{"compound": "Ni3Sn4", "space_group": "C2/m, monoclinic", "system": "-0.5% [010] uniaxial strain", "method": "DFT-PBE", "maximum first-shell Ni–neighbour separation r_max [Å]": 2.793, "average Poisson strain [%]": 0.175}
{"compound": "orthorhombic GeNi", "space_group": "Pnma, orthorhombic", "system": "-1.2% isotropic strain within the (001) plane", "method": "DFT-PBEsol", "maximum first-shell Ni–neighbour separation r_max [Å]": 2.806, "strain component in the direction normal to (001) [%]": 1.628}
{"compound": "NiSi2Ti", "space_group": "Pmn21, orthorhombic", "method": "DFT-PBEsol", "maximum first-shell Ni–neighbour separation r_max [Å]": 2.538}
{"compound": "LaNiGa2", "space_group": "Cmmm", "system": "+1.5% biaxial strain in the (001) plane", "method": "DFT (LDA)", "maximum first-shell Ni–neighbour separation r_max [Å]": 2.514, "strain component in the direction normal to (001) [%]": -1.208}
{"compound": "ordered NiPtGe0.5Si1.5", "space_group": "Pm, monoclinic", "system": "at 5 GPa", "method": "DFT-PBEsol", "maximum first-shell Ni–neighbour separation r_max [Å]": 2.884, "relative volume change [%]": -2.543}
{"compound": "NiCu4", "space_group": "C2/m", "system": "-1% biaxial strain in the (100) plane", "method": "DFT (LDA)", "maximum first-shell Ni–neighbour separation r_max [Å]": 2.473, "strain component in the direction normal to (100) [%]": 1.022}
{"compound": "NiPt2Si4Ti", "space_group": "Pm, monoclinic", "system": "+0.8% isotropic strain within the (010) plane", "method": "DFT-PBE", "maximum first-shell Ni–neighbour separation r_max [Å]": 2.933, "strain component in the direction normal to (010) [%]": -1.108}
{"compound": "NiAuSn8", "space_group": "C222", "system": "-0.75% uniaxial strain along [010]", "method": "DFT-PBEsol", "maximum first-shell Ni–neighbour separation r_max [Å]": 2.698, "average Poisson strain [%]": 0.183}
{"compound": "ordered CoNiAs1.5P0.5", "space_group": "Pmm2, orthorhombic", "system": "at 5 GPa", "method": "DFT-PBEsol", "maximum first-shell Ni–neighbour separation r_max [Å]": 2.500, "relative volume change [%]": -2.636}
{"compound": "Ge2NiPt", "space_group": "Pmc21, orthorhombic", "system": "+2.4% isotropic strain within the (001) plane", "method": "DFT-PBE", "maximum first-shell Ni–neighbour separation r_max [Å]": 2.538, "strain component in the direction normal to (001) [%]": -2.308}
{"compound": "ordered NiGe0.5Si0.5", "space_group": "Pmm2, orthorhombic", "system": "-1% isotropic strain within the (001) plane", "method": "DFT-PBEsol", "maximum first-shell Ni–neighbour separation r_max [Å]": 2.682, "strain component in the direction normal to (001) [%]": 0.647}
{"compound": "IrNi2PdSi4", "space_group": "Pm, monoclinic", "system": "-2% isotropic strain within the (010) plane", "method": "DFT-PBEsol", "maximum first-shell Ni–neighbour separation r_max [Å]": 2.825, "strain component in the direction normal to (010) [%]": 2.709}
{"compound": "δ-NbNi3", "system": "-0.75% isotropic strain within the (001) plane", "method": "DFT-PBEsol", "maximum first-shell Ni–neighbour separation r_max [Å]": 2.690, "strain component in the direction normal to (001) [%]": 0.695}
{"compound": "ordered PdNiSi0.5Ge1.5", "space_group": "Pm, monoclinic", "system": "-1% isotropic strain within the (001) plane", "method": "DFT-PBE", "maximum first-shell Ni–neighbour separation r_max [Å]": 3.004, "strain component in the direction normal to (001) [%]": 1.209}
{"compound": "FeNi2Pt", "space_group": "P2/m, monoclinic", "system": "+0.75% isotropic strain within the (010) plane", "method": "DFT-PBEsol", "maximum first-shell Ni–neighbour separation r_max [Å]": 2.676, "strain component in the direction normal to (010) [%]": -0.966}
{"compound": "NiPtSi2", "space_group": "Pmn21, orthorhombic", "system": "-1.5% [010] uniaxial strain", "method": "DFT-PBEsol", "maximum first-shell Ni–neighbour separation r_max [Å]": 2.805, "average Poisson strain [%]": 0.504}
{"compound": "PtPd2NiSi4", "space_group": "Pm", "system": "+2% biaxial strain in the (010) plane", "method": "DFT-PBEsol", "maximum first-shell Ni–neighbour separation r_max [Å]": 2.864, "strain component in the direction normal to (010) [%]": -2.873}
{"compound": "CNi3", "space_group": "Pnma, orthorhombic", "system": "+2.4% [001] uniaxial strain", "method": "DFT-r2SCAN", "maximum first-shell Ni–neighbour separation r_max [Å]": 1.982, "average Poisson strain [%]": -0.810}
{"compound": "HfNiSi2", "space_group": "Pmn21, orthorhombic", "system": "+0.75% [100] uniaxial strain", "method": "DFT-PBE", "maximum first-shell Ni–neighbour separation r_max [Å]": 2.594, "average Poisson strain [%]": -0.275}
{"compound": "NiSi4Ti3", "space_group": "Pm, monoclinic", "system": "+0.75% isotropic strain within the (001) plane", "method": "DFT-PBEsol", "maximum first-shell Ni–neighbour separation r_max [Å]": 2.850, "strain component in the direction normal to (001) [%]": -1.386}
{"compound": "AgMgNiY2", "space_group": "Cmmm, orthorhombic", "system": "+3% isotropic strain within the (100) plane", "method": "DFT-PBEsol", "maximum first-shell Ni–neighbour separation r_max [Å]": 3.175, "strain component in the direction normal to (100) [%]": -2.416}
{"compound": "MnP-type NiSi", "space_group": "Pnma", "system": "-1% biaxial strain in the (001) plane", "method": "DFT-PBE", "maximum first-shell Ni–neighbour separation r_max [Å]": 2.724, "strain component in the direction normal to (001) [%]": 1.105}
{"compound": "Ni3PdPt4Si8", "space_group": "Pm, monoclinic", "system": "-2.4% isotropic strain within the (001) plane", "method": "DFT (LDA)", "maximum first-shell Ni–neighbour separation r_max [Å]": 2.870, "strain component in the direction normal to (001) [%]": 2.698}
{"compound": "Fe3CoNi2", "space_group": "C2/m", "system": "+2% uniaxial strain along [001]", "method": "DFT-PBE", "maximum first-shell Ni–neighbour separation r_max [Å]": 2.560, "average Poisson strain [%]": -0.662}